Crystal; Symmetry; Case; Functional; Remark; Result
RuPt4Al2; I4mm; -; rev-vdW-DF2; -; near-Fermi-level density of states (DOS, window half-width ≈ 0.4 eV) 0.795 states/eV per atom
C15 NbCr2; -; vanadium-on-Cr substitution, 1 in 16; LAK; -; near-Fermi-level density of states (DOS, window half-width ≈ 0.4 eV) 0.891 states/eV per atom
CuSnSb2; I-42d; neutral missing Cu atom (v(Cu)), 32-atom cell; r2SCAN; -; near-Fermi-level density of states (DOS, window half-width ≈ 0.4 eV) 0.489 states/eV per atom
Na3CaTa4N8; R-3m; -; BEEF-vdW; -; near-Fermi-level density of states (DOS, window half-width ≈ 0.4 eV) 0.201 states/eV per atom
Sr3Au9Ag2; C2/m; Ga-on-Au substitution (Ga(Au)) (8-fold site), 1 in 18; HSE06; -; near-Fermi-level density of states (DOS, window half-width ≈ 0.4 eV) 0.275 states/eV per atom
hexagonal MnFeP; P-62m; neutral missing P atom (v(P)) (next to 3 Fe and 6 Mn), 27-atom cell; HISS; -; "near-Fermi-level density of states (DOS, window half-width ≈ 0.4 eV) 0.165 states/eV per atom; spin polarization near the Fermi level 64.40 %; net magnetic moment of the simulation cell (spin only) 49 μ_B; maximum local spin moment 3.875 μ_B"
PtGe2 (platinum digermanide); Pnnm; (110) face, 4.2 Å film; r2SCAN; -; near-Fermi-level density of states (DOS, window half-width ≈ 0.4 eV) 0.715 states/eV per atom
ZrNb5Mo10; I4_1/amd; far pair; MS0; -; near-Fermi-level density of states (DOS, window half-width ≈ 0.4 eV) 0.628 states/eV per atom
SrCa3Zn8; P3m1; -; HSE06; -; near-Fermi-level density of states (DOS, window half-width ≈ 0.4 eV) 0.378 states/eV per atom
HfTaV2Ge2; P4mm; neutral missing Ta atom (Va(Ta)), 24-atom cell; PBEsol; -; near-Fermi-level density of states (DOS, window half-width ≈ 0.4 eV) 0.553 states/eV per atom
Ag4Cu; I4/mmm; neutral missing Ag atom (v(Ag)) (next to 8 Ag and 4 Cu), 25-atom cell; HSEsol; -; near-Fermi-level density of states (DOS, window half-width ≈ 0.4 eV) 0.232 states/eV per atom
Rh2Pt9Au; P4/mmm; -; vdW-DF2; -; near-Fermi-level density of states (DOS, window half-width ≈ 0.4 eV) 1.745 states/eV per atom
Zr5In3; Cmmm; Mg-on-In substitution (Mg(In)) (next to 4 In and 8 Zr), 8.33% Mg; HSE12; -; near-Fermi-level density of states (DOS, window half-width ≈ 0.4 eV) 0.589 states/eV per atom
Hf2Mo3Si; P6_3/mmc; neutral Si antisite on the Hf site (Si(Hf)), 36-atom cell; HSE06; -; near-Fermi-level density of states (DOS, window half-width ≈ 0.4 eV) 0.530 states/eV per atom
InTe; Fm-3m; Ir substituting for In, 1 in 16; r2SCAN; -; near-Fermi-level density of states (DOS, window half-width ≈ 0.4 eV) 0.397 states/eV per atom
Sr2Au2Sb; Immm; Bi-on-Sb substitution (Bi(Sb)), 16.7% Bi; SCAN; -; near-Fermi-level density of states (DOS, window half-width ≈ 0.4 eV) 0.408 states/eV per atom
Au6In; P4/mmm; Mg substituting for In, 1 in 4; r2SCAN; doubtful: the k-mesh, or the interpolation on it, may be too coarse; near-Fermi-level density of states (DOS, window half-width ≈ 0.4 eV) 0.294 states/eV per atom
Y2RuFe3; P63/mmc; -; HSEsol; -; "near-Fermi-level density of states (DOS, window half-width ≈ 0.4 eV) 0.510 states/eV per atom; spin polarization near the Fermi level -39.00 %; maximum local spin moment 2.947 μ_B"
AgAuIn4; I422; -; PBEsol; doubtful; near-Fermi-level density of states (DOS, window half-width ≈ 0.4 eV) 0.341 states/eV per atom
Co2AgCu2; R3m; -; BEEF-vdW; -; "near-Fermi-level density of states (DOS, window half-width ≈ 0.4 eV) 0.860 states/eV per atom; spin polarization near the Fermi level -65.73 %; maximum local spin moment 1.708 μ_B"
Mo4N3; Imm2; -; r2SCAN; -; near-Fermi-level density of states (DOS, window half-width ≈ 0.4 eV) 0.427 states/eV per atom
YTaN2; Pnma; -; TASK; -; near-Fermi-level density of states (DOS, window half-width ≈ 0.4 eV) 0.148 states/eV per atom
Au2Al; Pnma; -; HSE06; -; near-Fermi-level density of states (DOS, window half-width ≈ 0.4 eV) 0.194 states/eV per atom
CaLaAgSi3; Fmmm; Ge-on-Si substitution (Ge(Si)) (site 1 of 2), 1 in 12; HSE06; -; near-Fermi-level density of states (DOS, window half-width ≈ 0.4 eV) 0.310 states/eV per atom